Calculated properties

compound	case	method	remark	result
TiN(111), with a full layer of O in the places of the next N, and H on one O in three, carrying the product of O-H* + MoCp2H2 → O-MoH(C5H5)2* + H2	reaction MoH(C5H5)2* + H2 → MoH2(C5H5)2* + H* (with that H on an atom that held the fragment), 0.93 nm² supercell, gas pressure 10 Pa	transition-state theory on rev-vdW-DF2//r²SCAN+rVV10	not checked against measurements; a structure isn't fully relaxed; the precursor's own reaction is doubtful; the reference surface relaxed to a lower form	Arrhenius activation energy referenced to the adsorbed state at 250 °C 1.00 eV; log10 of the rate constant from the adsorbed state in s⁻¹ at 250 °C 1.5; decadic logarithm of the reaction probability per incident molecule at 250 °C -11.7
amorphous SiO2 with 4.1 OH per nm²	reaction [C7H5O2]* + MoCl5 → Cl* + [C7H5O2]MoCl4 at a full inhibitor layer of benzoic acid (bound by PhCOOH + OH* → C7H5O2* + H2O; 3.4 per nm²), 1.45 nm² cell	r²SCAN+rVV10	one patch of a glass that a learned potential made; the slab has a lower form	reacting Mo–O bond distance at the saddle point 2.28 Å; reacting Cl–Si bond distance at the saddle point 2.25 Å; reacting Mo–Cl bond distance at the saddle point 2.51 Å; reacting O–Si bond distance at the saddle point 2.07 Å
bare Cu(111)	reaction Ru(EtCp)2 → Ru(EtCp)* + EtCp* (Ru(EtCp)2 = bis(ethylcyclopentadienyl)ruthenium) at a full inhibitor layer of p-toluidine (bound by toluidine → C7H8N* + ½ H2; 4.0 per nm²), 1.48 nm² cell, gas at 10 Pa	transition-state theory on rev-vdW-DF2//r²SCAN+rVV10	not checked against measurements; a surface atom is drawn up, over an unknown barrier; from a constrained structure, not a true saddle; the final products' energy is unknown; the inhibitors move aside, over an unknown barrier; with estimated vibrations	log10 of the net turnover frequency in s⁻¹ at 150 °C, neglecting competing reactions -41.2; log10 of the net turnover frequency in s⁻¹ at 250 °C, neglecting competing reactions -33.4; log10 of the net turnover frequency in s⁻¹ at 350 °C, neglecting competing reactions -28.1
amorphous-like RuO₂ layer on Ru(0001) with 3.8 surface OH per nm² (modelling Ru's native oxide)	reaction Ru(EtCp)2 → C14H17Ru* + H* (by C-H scission; Ru(EtCp)2 = bis(ethylcyclopentadienyl)ruthenium) at a full inhibitor layer of butanethiol (bound by BuSH + OH* → C4H9S* + H2O; 3.8 per nm²), less one molecule per cell,, 1.57 nm² periodic slab model	optB88-vdW//r²SCAN+rVV10	not checked against measurements; an unconfirmed saddle; its electronic state is in doubt; one patch of a glass that a learned potential made; the reference layer relaxed to a lower form	apparent barrier (transition state vs. separated reactants) 1.05 eV; activation barrier from the adsorbed state 2.20 eV; increase in TS energy caused by the inhibitor, relative to the uninhibited surface, each at its best site 1.58 eV
bare amorphous HfO₂ substrate	reaction Ru(tmm)(CO)3 → Ru(tmm)(CO)2* + CO (Ru(tmm)(CO)3 = tricarbonyl(trimethylenemethane)ruthenium) at a full inhibitor layer of aniline (bound by aniline → C6H6N* + H*; 1.7 per nm²), 1.19 nm² supercell, gas pressure 10 Pa	transition-state theory on r²SCAN+rVV10	not checked against measurements; an unconfirmed saddle; one patch of a glass that a learned potential made; with estimated vibrations	log10 of the net turnover frequency in s⁻¹ at 150 °C, neglecting competing reactions -15.5; log10 of the net turnover frequency in s⁻¹ at 250 °C, neglecting competing reactions -12.7; log10 of the net turnover frequency in s⁻¹ at 350 °C, neglecting competing reactions -10.8
bare W(110)	reaction SiH3(NiPr2) → SiH3* + NiPr2* (SiH3(NiPr2) = (diisopropylamino)silane) at a full inhibitor layer of butanethiol (bound by BuSH → C4H9S* + ½ H2; 6.1 per nm²), less one molecule per cell,, 1.48 nm² cell	r²SCAN+rVV10	not checked against measurements; from a constrained structure, not a true saddle; the reference layer relaxed to a lower form	apparent barrier (transition state vs. separated reactants) 3.44 eV; activation barrier from the adsorbed state 3.94 eV; increase in TS energy caused by the inhibitor, relative to the uninhibited surface, each at its best site 6.58 eV
bare amorphous Al₂O₃ substrate	reaction [C6H5N]H* + Ru(EtCp)2 → [C6H5N]Ru(EtCp)* + EtCpH (Ru(EtCp)2 = bis(ethylcyclopentadienyl)ruthenium) at a full inhibitor layer of aniline (bound by aniline → C6H6N* + H*; 2.7 per nm²), 1.11 nm² supercell, gas pressure 10 Pa	transition-state theory on HSE06-D3(BJ)//r²SCAN+rVV10	not checked against measurements; an unconfirmed saddle; one patch of a glass that a learned potential made; the separated products may be too high; with estimated vibrations	log10 of the net turnover frequency in s⁻¹ at 150 °C, neglecting competing reactions -34.0; log10 of the net turnover frequency in s⁻¹ at 250 °C, neglecting competing reactions -26.1; log10 of the net turnover frequency in s⁻¹ at 350 °C, neglecting competing reactions -22.0
bare Mo(110)	reaction C2H5O* → C2H4 + OH* at a full inhibitor layer of ethanol (bound by EtOH → C2H5O* + ½ H2; 5.9 per nm²), 1.54 nm² cell	r²SCAN+rVV10	this method missed its lab check on layers' densities and losses; the reference surface relaxed to a lower form	energy barrier 1.03 eV; largest barrier from a minimum on the path itself 1.81 eV; ΔE_rxn (adsorbed products) 0.79 eV; overall reaction energy to the desorbed, non-interacting products 1.28 eV; energy of desorption of the volatile product 0.49 eV